First-principles data

When gaseous SbH(NEtMe) (name: (ethylmethylamido)hydridoantimony) is calculated with ωB97M-V//ωB97X-D3(BJ) (remark: not checked against measurements), the IP_ad is 6.68 eV.
When Ir incorporated on the Ga sublattice (Ir_{Ga}) in CuAu-type In₀.₅Ga₀.₅As (overall spin moment 0 μB when the defect charge is +2, 1 μB when it is +1) is calculated with r²SCAN + one-dimensional multiphonon theory with HSE06 coupling (remark: one charge would lose its carrier to a band; from an extrapolated curve; other routes probably dominate; such values missed their lab check badly, and real capture can be far faster), the direct multiphonon-emission cross section for conduction-band electron capture at room temperature, q = +2 is 5.5e-18 cm².
When gaseous PHF2 (name: difluorophosphine) is calculated with PBE0-D3(BJ)//ωB97X-D3(BJ) (remark: not checked against measurements), the IP_ad is 10.19 eV.
We ran optB88-vdW//rev-vdW-DF2 on adsorbed Rh(CF₃C(O)CC(CF₃)O)(CO)₂ on the (111) surface of rhodium (remark: the same calculation in rev-vdW-DF2 missed its lab check) and found that its ΔE_form, energy zero set by solid Rh and CH₄, H₂O, HF and H₂ gases is 11.03 eV.